Calculated properties

Formula	Space group	Theory	Remark	Result
Ga2Ni6Ho3	Im-3m	r2SCAN meta-GGA	-	r2SCAN plasma frequency 2.20 eV; r2SCAN resistivity of a square wire of width 8 nm at 300 K 138.4 μΩ cm; phonon-limited resistivity at 77 K from the Ziman formula (r2SCAN) 17.55 μΩ cm; electron mean free time in the Drude model at 300 K 9.9 fs; phonon-limited temperature coefficient of resistivity α (r2SCAN, 300 K) 0.355 % per K; resistivity anisotropy ρ_max/ρ_min (r2SCAN) 1.00
SrFe4As12	Im-3	r2SCAN meta-GGA	the magnetic order is undecided	largest local moment 1.16 μ_B; saturation magnetic polarisation Js 0.00 T; Fermi-level spin polarization magnitude 0.00 %